Calculated properties

Q: What does PET-OMat-S (machine-learned potential) give for the (100) surface of LaCuNiGe2 (I-4m2) (6.3 Å film)?
A: The surface energy is 1.21 J/m2.

Q: What does DFT-r2SCAN give for the (001) surface plane of tetragonal Ba2VO4 (I4/mmm, #139) (film 19.9 angstroms in thickness)?
A: The surface energy is 0.36 J/m2.

Q: What does SCAN+rVV10 give for the (10-10) surface of Hf6PtSe2 (P-62m) (12.8 Å film) (remark: doubtful: it includes the strain energy of another functional's geometry)?
A: The surface energy is 1.47 J/m2.

Task: estimate the OFR2 result for the (100) surface plane of monoclinic Sr2InSn (P21/m, #11) (film 18.7 angstroms in thickness) (remark: doubtful: it includes the strain energy of another functional's geometry).
Answer: surface energy 0.70 J/m2

Q: What does DFT-PBEsol give for the (100) surface plane of tetragonal CaPdCuGa2 (I-4m2, #119) (film 8.5 angstroms in thickness)?
A: The surface energy is 1.07 J/m2.

Q: What does DFT-HSE06 give for the (100) surface plane of tetragonal LaRuGe (P4/nmm, #129) (film 12.9 angstroms in thickness) (remark: doubtful: it includes the strain energy of another functional's geometry)?
A: The surface energy is 1.22 J/m2.

Q: What does PET-OMat-S (machine-learned potential) give for the (11-20) surface plane of rhombohedral CaZnAsH (R-3m, #166) (film 8.2 angstroms in thickness)?
A: The surface energy is 0.58 J/m2.

Q: What does PBEsol+D3(BJ) give for the (100) surface plane of orthorhombic MgZn2S2Te (Imm2, #44) (film 10.0 angstroms in thickness) (remark: doubtful: it includes the strain energy of another functional's geometry)?
A: The surface energy is 0.58 J/m2.

Task: estimate the DFT-PBEsol result for the (110) surface plane of cubic NbRhCuIn (F-43m, #216) (film 6.7 angstroms in thickness).
Answer: surface energy 1.84 J/m2

Task: estimate the DFT-r2SCAN result for the (010) surface plane of orthorhombic InAl2N3 (Imm2, #44) (film 14.6 angstroms in thickness).
Answer: surface energy 2.37 J/m2

Q: What does DFT (LDA) give for the (010) surface plane of orthorhombic Cu2AsSe2S (Cmc21, #36) (film 11.0 angstroms in thickness) (remark: doubtful: it includes the strain energy of another functional's geometry)?
A: The surface energy is 0.31 J/m2.

Task: estimate the DFT-PBEsol result for the (100) surface plane of tetragonal Cs2NiH4 (I4/mmm, #139) (film 9.1 angstroms in thickness).
Answer: surface energy 0.20 J/m2

Q: What does PET-MAD-S 1.6 (machine-learned potential) give for the (001) surface plane of tetragonal MgCuP (P4/nmm, #129) (film 6.1 angstroms in thickness)?
A: The surface energy is 0.90 J/m2.

Task: estimate the DFT-HSE06 result for the (10-10) surface plane of hexagonal Hf2Co3Al (P63/mmc, #194) (film 13.0 angstroms in thickness) (remark: doubtful: it includes the strain energy of another functional's geometry).
Answer: surface energy 2.55 J/m2

Q: What does GAM give for the (001) surface plane of cubic WPt12 (Im-3, #204) (film 11.1 angstroms in thickness) (remark: doubtful: it includes the strain energy of another functional's geometry)?
A: The surface energy is 1.60 J/m2.

Task: estimate the WC result for the (11-20) surface plane of trigonal PtPd2Te3Se3 (P3m1, #156) (film 7.8 angstroms in thickness) (remark: doubtful: it includes the strain energy of another functional's geometry).
Answer: surface energy 0.87 J/m2

Task: estimate the DFT-r2SCAN result for the (110) surface plane of tetragonal Sr3YZn4 (P4/mmm, #123) (film 7.9 angstroms in thickness).
Answer: surface energy 0.72 J/m2

Task: estimate the r²SCAN+D3(BJ)-ATM result for the (001) surface plane of tetragonal Mg2PdSn2 (I41/amd, #141) (film 14.7 angstroms in thickness).
Answer: surface energy 0.91 J/m2

Q: What does sX-LDA give for the (010) surface plane of monoclinic Cs2NH5 (Cm, #8) (film 4.4 angstroms in thickness) (remark: doubtful: it includes the strain energy of another functional's geometry)?
A: The surface energy is 0.16 J/m2.

Q: What does DFT-PBEsol give for the (110) surface plane of cubic RbK2P (Fm-3m, #225) (film 8.4 angstroms in thickness)?
A: The surface energy is 0.32 J/m2.

Task: estimate the r²SCAN+rVV10 result for the (110) surface plane of tetragonal TiNi4Al5 (P4/mmm, #123) (film 8.0 angstroms in thickness) (remark: doubtful: it includes the strain energy of another functional's geometry).
Answer: surface energy 2.01 J/m2

Task: estimate the DFT (LDA) result for the (110) surface of Hf3Au5 (P4/mmm) (4.9 Å film) (remark: doubtful: it includes the strain energy of another functional's geometry).
Answer: surface energy 1.85 J/m2

Q: What does DFT-r2SCAN give for the (100) surface plane of tetragonal In2BP3 (I-4m2, #119) (film 7.5 angstroms in thickness)?
A: The surface energy is 0.57 J/m2.

Task: estimate the PET-OMat-S (machine-learned potential) result for the (010) surface plane of monoclinic MgBeCd2Te4 (Cm, #8) (film 6.6 angstroms in thickness).
Answer: surface energy 0.23 J/m2